Calculated properties

[ωB97X-D3(BJ)] gaseous YCl2(NMe2), name: dichloro(dimethylamido)yttrium: net atomic charge of yttrium in the Hirshfeld scheme = 0.86 e, Hirshfeld atomic charge of each Cl = -0.33 e, net charge on the dimethylamino ligand from Hirshfeld population analysis = -0.21 e